DFT results

Ta4FeRh (space group No. 124) / SevenNet-0 (machine-learned potential) / bulk modulus B0: 231 GPa
LaY3Si4 (space group No. 8) / PET-OMat-S (machine-learned potential) / bulk modulus B0: 79 GPa
MoMnFeGa (space group F-43m) / MACE-MPA-0 (machine-learned potential) / bulk modulus B0: 197 GPa
Rh2ZnIn5 (space group No. 84) / GGA-PBEsol / bulk modulus B0: 95 GPa
NiPt7Al4 (space group No. 6) / EAM (force field) (remark: doubtful: it relaxed to a cell whose proportions differ from the given one's by over 8%) / bulk modulus B0: 216 GPa
SbH4I (space group P4/nmm) / PET-OMAD-S+D3(BJ) (machine-learned potential) / bulk modulus B0: 20 GPa
Y3Ga (space group Cmmm) / GGA-PBEsol / bulk modulus B0: 50 GPa
Sn4Ge4SeSTe6 (space group No. 6) / PET-OMat-S (machine-learned potential) / bulk modulus B0: 29 GPa
BaAg2HfSe4 (space group No. 23) / PET-MAD-S 1.6 (machine-learned potential) / bulk modulus B0: 35 GPa
AgAu3O6 (space group No. 1) / SevenNet-l3i5 (machine-learned potential) / bulk modulus B0: 66 GPa
La5PbSiO12 (space group No. 5) / r2SCAN meta-GGA / bulk modulus B0: 131 GPa
CsLaTeS (space group No. 1) / PET-OMAD-S (machine-learned potential) / bulk modulus B0: 28 GPa